Calculated properties

PBE run on LuNbO₄ (P2₁) finished: average electron effective mass = 1.74 m0